α-cristobalite SiO2(101) surface with 2.4 OSi(CH3)3 and 2.4 OH groups per nm², O atom (in a molecule with no bond to the surface; bonded to C; accepting an H bond from O) of intact adsorbed tBuCOOH, surface coverage 0.61 nm⁻² by r2SCAN+rVV10 (remark: one of several forms of this termination; at best metastable, as a reacted form is lower) → d_O-C 1.22 Å, H···A contact length of the accepted hydrogen bond (D = O) 1.92 Å, height above the topmost non-hydrogen atom of the adsorbate-free surface -1.1 Å
clean (0001) surface of cobalt, O atom (bonded to C, and to 2 Co of the surface) of intact adsorbed EtCOOH, surface coverage 1.19 nm⁻² by r2SCAN+rVV10 → d_O-C 1.25 Å, minimum O–Co bond distance to the substrate 2.07 Å, longest O–Co(surf) bond length 2.20 Å, height above the topmost non-hydrogen atom of the adsorbate-free surface 1.8 Å
bare TiN(100), O atom (in CO; bonded to C) of the adsorbed product of the step CoCp(CO)2 → Co(C5H5)(CO)* + CO*, coverage 0.86 per nm² by r2SCAN+rVV10 (remark: the product may have lower forms) → d_O-C 1.14 Å, height above the topmost non-hydrogen atom of the adsorbate-free surface 3.2 Å
clean anatase TiO2(101) surface, O atom (bonded to C) of intact adsorbed CO, surface coverage 0.86 nm⁻² by r2SCAN+rVV10 → d_O-C 1.12 Å, height above the topmost non-hydrogen atom of the adsorbate-free surface 2.4 Å